Calculated properties

## Y$_{8}$GaSb$_{3}$Te$_{4}$ [#166], Pb replacing Sb, sublattice concentration 1/6
r2SCAN+rVV10 results
density of states within about 0.4 eV of the Fermi level: 0.270 states/eV per atom